Calculated properties

## HfTi₂ (space group #12), (100) facet, 4.8 Å thick film
GGA-PBEsol results
mean distance to the nearest neighbour: 2.659 Å
distance between the film's outermost nuclei: 2.583 Å
shortest distance between two atoms: 2.593 Å

## SnGeSTe (space group #160)
HSE06@PBE results
calculated band gap: 0.26 eV

## ordered Mg₀.₅Hg₀.₅S (space group #160)
GGA-PBEsol results
lattice constant a: 4.097 Å
lattice constant c: 19.77 Å

## WSeTe (space group #186)
LDA results
remark: doubtful: it includes the strain energy of another functional's geometry
energy of formation: -0.28 eV/atom

## Li₂MnO₂F (space group #9), (010) facet, 4.4 Å thick film
GGA-PBEsol results
mean distance to the nearest neighbour: 1.858 Å
distance between the film's outermost nuclei: 2.928 Å
shortest distance between two atoms: 1.729 Å

## In₄YGaAl₆N₁₂ (space group #1), neutral N vacancy defect (site 8 of 12), 24-site supercell
r²SCAN+D3(BJ) results
calculated widest gap near the Fermi level: 1.828 eV
calculated gap between filled and empty levels: 0.000 eV

## Hf2TiC3 (space group I4/mmm), (110) surface, 9.1 Å film
r²SCAN+rVV10 results
work function: 4.16 eV

## TaNbN (space group #157), C-on-N substitution (site 1 of 2), 1 out of 9
MACE-MPA-0 (machine-learned potential) results
substitution energy: 1.14 eV

## In₂GaPAs₂ (space group #156)
LDA results
calculated band gap: 0.00 eV

## ScAu3 (space group P63/mmc), (0001) surface, 4.8 Å film
r²SCAN results
remark: doubtful
density of states within about 0.2 eV of the Fermi level: 0.369 states/eV per atom

## TiAlO₃ (space group #148), Zr-on-Ti substitution, 1 out of 8
r²SCAN results
remark: doubtful: it includes the strain energy of another functional's geometry
substitution energy: -0.44 eV

## W₃MoGe₂Si₆ (space group #44)
r²SCAN results
density of states within about 0.4 eV of the Fermi level: 0.114 states/eV per atom

## ordered Cd₀.₂₅Hg₀.₇₅Te (space group #215)
PBE+D3 results
bulk modulus: 39 GPa

## In2GaAl3Sb5As (space group Cm)
optB88-vdW results
energy of formation: -0.23 eV/atom

## Ga3AsSb2 (space group P3m1), (11-20) surface, 8.5 Å film
GGA-PBE results
electron affinity: 3.74 eV

## NbWO₄ (space group #113)
WC results
density of states within about 0.4 eV of the Fermi level: 0.383 states/eV per atom

## TiPt₂Se₆ (space group #164)
GGA-PBE results
density of states within about 0.4 eV of the Fermi level: 0.289 states/eV per atom

## Fe2SSe (space group P4mm)
rev-vdW-DF2 results
energy of formation: -0.46 eV/atom

## Ag₂In₃, slab cut parallel to the (0001) plane, ca. 12 Å thick
GGA-PBEsol results
work function: 4.16 eV

## zinc-blende CdO, (110) facet, 9.0 Å thick film
PBE+D3 results
calculated smallest direct gap: 0.525 eV
expt.: bulk CdO (rock salt, Fm-3m): smallest direct gap 2.3 eV

## In₃BiAlSb₃ (space group #160), Zn-on-Al substitution, 1 out of 4
MACE-MPA-0 (machine-learned potential) results
substitution energy: 0.04 eV

## Ag₃Zn₃Ge₂ (space group #25), neutral Zn vacancy defect (site 2 of 2), 32-atom cell, chemical potentials of the pure elements
r²SCAN results
remark: doubtful: it includes the strain energy of another functional's geometry
defect formation energy: 0.02 eV

## CoNiSi4 (space group R-3m), (11-20) surface, 3.7 Å film
LDA results
mean distance to the nearest neighbour: 2.257 Å
distance between the film's outermost nuclei: 2.017 Å
shortest distance between two atoms: 2.240 Å

## ScCu₂ (space group #139), Pt-on-Cu substitution, 1 out of 18
r²SCAN results
density of states within about 0.4 eV of the Fermi level: 0.381 states/eV per atom